DFT (r2SCAN) run on WSb2 [Pa-3, cubic] finished: density of electronic states g(E) within roughly 0.4 eV on either side of the Fermi level = 1.361 states/eV per atom, relative energy E_rel (reference: Pnnm structure) = 444.0 meV/atom
DFT (LDA) run on Zr2WReS8 [Pmm2], +1.5% shear strain between [100] and [001] finished: density of electronic states g(E) within roughly 0.4 eV on either side of the Fermi level = 0.429 states/eV per atom
GAM run on Ni2In [Pnma], +1.5% uniaxial strain along [001], other dimensions held finished: density of electronic states g(E) within roughly 0.4 eV on either side of the Fermi level = 0.807 states/eV per atom
hybrid DFT (HSE06) run on ZrNbGaC [P3m1, trigonal] finished: density of electronic states g(E) within roughly 0.4 eV on either side of the Fermi level = 0.262 states/eV per atom
TASK run on Zr2Pt2Se5Te3 [P3m1], -1.2% biaxial strain in the (0001) plane finished: density of electronic states g(E) within roughly 0.4 eV on either side of the Fermi level = 0.214 states/eV per atom
MS0 run on TaSi2 [Pnma, orthorhombic], in the unit cell of MoSi2 finished: density of electronic states g(E) within roughly 0.4 eV on either side of the Fermi level = 0.441 states/eV per atom
DFT (r2SCAN) run on Mn3Fe9NiPd2 [Cm, monoclinic], in the unit cell of Mn3Fe9Co2Ni finished: density of electronic states g(E) within roughly 0.4 eV on either side of the Fermi level = 0.747 states/eV per atom, spin polarization ratio near the Fermi energy = -58.34 %, max. atomic spin moment m_s = 3.536 μB
v2-sregTM run on HfZr2Pd4As4 [Pm, monoclinic] finished: density of electronic states g(E) within roughly 0.4 eV on either side of the Fermi level = 0.233 states/eV per atom
DFT (LDA) run on Ta3W2Mo [Cmmm] finished: density of electronic states g(E) within roughly 0.4 eV on either side of the Fermi level = 0.720 states/eV per atom
r2SCAN+rVV10 run on TiNb3Se8 [P-3m1, trigonal] finished: density of electronic states g(E) within roughly 0.4 eV on either side of the Fermi level = 0.528 states/eV per atom
HSE12s run on Al5Zn [Pmma, orthorhombic] finished: density of electronic states g(E) within roughly 0.4 eV on either side of the Fermi level = 0.349 states/eV per atom
HSEsol run on Ir3CuAl4 [P4/mmm, tetragonal] finished: density of electronic states g(E) within roughly 0.4 eV on either side of the Fermi level = 0.157 states/eV per atom
hybrid DFT (HSE06) run on SnSe2 [Pbca] finished: density of electronic states g(E) within roughly 0.4 eV on either side of the Fermi level = 0.201 states/eV per atom
r2SCAN+rVV10 run on MoSn2 [Fddd, orthorhombic] finished: density of electronic states g(E) within roughly 0.4 eV on either side of the Fermi level = 0.462 states/eV per atom
HSE06+D3(BJ) run on TiSn3SSe7 [Pm, monoclinic], (001)-plane biaxial strain: -2.4%, cell clamped out of plane finished: density of electronic states g(E) within roughly 0.4 eV on either side of the Fermi level = 0.169 states/eV per atom
DFT (LDA) run on B2NSb [P3m1] finished: density of electronic states g(E) within roughly 0.4 eV on either side of the Fermi level = 0.225 states/eV per atom